crystal & symmetry & system & functional & remark & result \\
\hline
ScTa2Ga4 & I4/mmm & (101) surface, 12.6 Å film & r2SCAN & - & density of states within about 0.2 eV of the Fermi level 0.505 states/eV per atom \\
Fe$_{2}$YSiP & I4mm & Ni$_{Fe}$, 1 out of 10 & PBEsol & - & substitution energy -0.14 eV \\
Ga$_{4}$InP$_{2}$As$_{3}$(100) surface & I$\bar{4}$m2 & film 8.0 angstroms in thickness & HISS & doubtful: it includes the strain energy of another functional's geometry & surface energy 0.78 J/m2 \\
Mn$_{2}$TiS$_{6}$ & P$\bar{3}$m1 & Cl$_{S}$ (site 2 of 3), 1 out of 24 & PBEsol+DMFT & - & largest lasting moment of a d shell in the paramagnet 3.092 μB; largest instantaneous moment of a d shell 3.345 μB \\
Ni$_{2}$HfSi$_{2}$ & I4/mmm & Ru$_{Hf}$, 1 out of 5 & HSE06 & - & substitution energy 3.01 eV \\
SnGa$_{2}$CdO$_{6}$ & C2/c & - & HSE06 & - & shortest distance between two atoms 1.825 Å \\
Hg$_{2}$MgS$_{3}$ & Cmc2$_{1}$ & - & r2SCAN & - & volume 24.8 Å³/atom \\
ZnTiMg(001) surface & P4/nmm & film 10.3 angstroms in thickness & HSE06 & - & theoretical band gap 0.00 eV \\
ZrHfGe$_{2}$O$_{8}$ & Pm & Ga$_{Ge}$ (site 2 of 2), 1 out of 8 & PBEsol & - & theoretical widest gap near the Fermi level 2.193 eV; theoretical gap between filled and empty levels 0.000 eV \\
FeScSi(100) surface & P4/nmm & film 7.8 angstroms in thickness & HSE06 & doubtful & work function 3.83 eV \\
CsSnSbBr6 & P312 & - & r2SCAN & - & theoretical smallest direct gap 2.826 eV \\
Zn$_{2}$Sn$_{2}$PBi$_{3}$ & C2 & - & r2SCAN & doubtful: it includes the strain energy of another functional's geometry & formation energy -0.01 eV/atom \\
rhombohedral BiFeO3 & R3c & Li substituting for Bi, 1 in 8 & r2SCAN & - & net spin moment of the cell 2 μB; largest spin moment on one atom 3.879 μB \\
Pt$_{3}$Co$_{3}$Re$_{2}$MnV$_{3}$ & P$\bar{1}$ & - & r2SCAN & doubtful & density 13.88 g/cm³; mean distance to the nearest neighbour 2.621 Å; lattice constant a 5.293 Å; lattice constant b 5.310 Å; lattice constant c 6.535 Å; mean distance from Mn to its 12 nearest neighbours 2.676 Å \\
HgPb$_{5}$Te$_{6}$ & C2/m & - & PBEsol & - & theoretical band gap 0.00 eV \\
K$_{2}$BC$_{3}$N$_{3}$ & Fdd2 & O$_{N}$ (5-fold site), 1 out of 12 & r2SCAN & - & net spin moment of the cell 1 μB; largest spin moment on one atom 0.218 μB \\
Pb$_{8}$S$_{4}$Te$_{3}$Se & - & nanosheet & r2SCAN & - & mean distance to the nearest neighbour 2.784 Å; height between the outermost atoms 3.079 Å; lattice constant a 9.130 Å; lattice constant b 17.55 Å; mean distance from Se to its 5 nearest neighbours 3.007 Å; mean distance from Te to its 5 nearest neighbours 3.169 Å \\
Ti3AgCu4 & Pmm2 & neutral Cu-on-Ag antisite, 32-atom cell & r2SCAN & - & mean outward shift of the defect site's first shell of neighbours -0.054 Å; largest shift of a host atom 0.084 Å \\
Ni$_{2}$Fe$_{7}$ & - & film with its surfaces parallel to the (0001) planes, ≈7-Å-thick layer, film plane {111} in the underlying cubic frame, outermost Fe exchanged for Ru & optPBE-vdW & - & magnetic moment 1.71 μB/atom \\
MnCs$_{2}$Br$_{6}$(111) surface & Fm$\bar{3}$m & film 12.2 angstroms in thickness & HISS & - & theoretical band gap 1.59 eV \\
Sn$_{2}$Zr$_{2}$S$_{7}$Se & Pm & nanosheet, 2-layer & vdW-DF2 & doubtful & ionization potential 6.73 eV \\
Sn$_{2}$AlNb$_{5}$(101) surface & I4/mcm & film 9.2 angstroms in thickness & PET-OMat-S (machine-learned potential) & - & surface energy 1.68 J/m2 \\
CaTiF6 & R-3 & neutral Ca vacancy, 32-atom cell & r2SCAN & - & net spin moment of the cell 2 μB; largest spin moment on one atom 0.211 μB \\
CuTa(001) surface & P4/nmm & film 15.1 angstroms in thickness & PBEsol & - & surface energy 3.35 J/m2 \\
V$_{2}$RbCsN$_{4}$ & F$\bar{4}$3m & - & MACE-MPA-0 (machine-learned potential) & - & formation energy -0.77 eV/atom \\
Cu$_{2}$PbSr$_{3}$O$_{4}$F$_{4}$ & Amm2 & - & HSE06 & - & theoretical band gap 0.00 eV \\
Cu8Al3 & C2/m & - & r2SCAN+SOC & - & density of states within about 0.4 eV of the Fermi level 0.264 states/eV per atom \\
AlY & Pm$\bar{3}$m & neutral V$_{Al}$, 32-atom supercell & LDA & - & density of states within about 0.4 eV of the Fermi level 0.520 states/eV per atom \\
Zn$_{3}$Sr$_{2}$As$_{2}$O$_{2}$(100) surface & I4/mmm & film 4.1 angstroms in thickness & r2SCAN & - & ionization potential 3.32 eV \\
AlGaTi$_{4}$N$_{2}$(11$\bar{2}$0) surface & P$\bar{6}$m2 & film 4.5 angstroms in thickness & LDA & - & work function 3.51 eV \\
MoTiSi & Pnma & - & r2SCAN & - & lattice constant a 6.728 Å; lattice constant b 3.350 Å; lattice constant c 8.054 Å \\
Ca3Pt4Ga2 & C2/m & (010) surface, 6.4 Å film & r2SCAN & - & surface energy 1.13 J/m2 \\